a mean-field microkinetic model on r2SCAN+rVV10//rev-vdW-DF2 (worse than guessing on published processes) run on Rh thermal ALD on Rh(100) with Rh(CH2CHCH2)3 as the precursor and H2O as the co-reactant, doses: 10 Pa for 2 s then 100 Pa for 10 s, with 5 s purges (remark: this model missed its lab check; the precursor already loosens a ligand as it lands; the model has no sink for the precursor's carbon, so any that stays limits growth; saturation is unsure, as dense layers rebuild the surface) finished: lowest temperature of the ALD window (scanned from 50 to 400 °C) = 275 °C
a mean-field microkinetic model on rev-vdW-DF2 (worse than guessing on published processes) run on three-step thermal ALD of CoSi2 with CoCl2, SiH4 and H2 pulses, in that order, on CoSi2(110) with mixed Co–Si termination, doses: 10 Pa for 2 s then 100 Pa for 10 s then 100 Pa for 10 s, with 5 s purges (remark: this model missed its lab check; growth may be false or begin too cold, as the functionals may put it too far downhill; growth from the precursor alone may be false; the precursor would condense; the film may be impure; a dose's limit may be the assumed depth at some temperatures; near this end, growth may be false, as a reactant would probably just condense) finished: lowest temperature of the ALD window (scanned from 50 to 400 °C) = 50 °C, highest temperature of the ALD window (scanned from 50 to 400 °C) = 175 °C
a mean-field microkinetic model on rev-vdW-DF2 (worse than guessing on published processes) run on thermal ALD of Pt on Pt(111) from PtF6, then CH3OH, doses: 10 Pa for 2 s then 100 Pa for 10 s, with 5 s purges (remark: this model missed its lab check; depends on steps whose barriers are unknown; the precursor may go on decomposing, so the real window may end far lower; the film may be impure; by-products leave only because the model's crowding weakens their binding; near this end, the outcome rests on a by-product's vapour pressure, which is very unsure) finished: lowest temperature of the ALD window (scanned from 50 to 400 °C) = 75 °C
a mean-field microkinetic model on optB88-vdW//rev-vdW-DF2 (worse than guessing on published processes) run on Ir(acac)3-based thermal ALD of iridium on iridium (100) with N2H4 as the reactant gas, doses: 10 Pa for 2 s then 100 Pa for 10 s, with 5 s purges, acac: acetylacetonate (remark: this model missed its lab check; the model has no sink for the precursor's carbon, so any that stays limits growth; saturation is unsure, as dense layers rebuild the surface) finished: lowest temperature of the ALD window (scanned from 50 to 400 °C) = 325 °C
a mean-field microkinetic model on rev-vdW-DF2 (worse than guessing on published processes) run on thermal ALD of Mo on Mo(110) from Mo(CH2CHCHCH2)3, then O2, then CH3OH, doses: 10 Pa for 2 s then 100 Pa for 10 s then 100 Pa for 10 s, with 5 s purges (remark: this model missed its lab check; the precursor already loosens a ligand as it lands; the model has no sink for the precursor's carbon, so any that stays limits growth; saturation is unsure, as dense layers rebuild the surface; rests on which adsorbates are assumed to crowd each other; the precursor may go on decomposing, so the real window may end far lower; the film may be impure) finished: lowest temperature of the ALD window (scanned from 50 to 400 °C) = 150 °C